Crystal & Symmetry & Theory & Result \\
\hline
tetragonal AgHg₂BSe₄ & I4̄, #82 & QSGW & minimum direct band gap (QSGW) 0.96 eV \\
K2AgVS4 & Fddd & an optimally tuned hybrid (PBE-based) & tuned short-range Fock exchange fraction α 30.8 %; spatial spread of the Wannier orbital on which the hybrid functional is tuned 7.91 Å² \\
orthorhombic ErNiSi₃ & Cmmm, #65 & DFT-r2SCAN & ΔE_f -0.71 eV/atom \\
tetragonal Hf₄NiIr (101) surface & I422, #97 & DFT-r2SCAN & surface energy σ 2.02 J/m² \\